First-principles data

half-Heusler ScRhTe
functional: PBEsol
bulk modulus: 125 GPa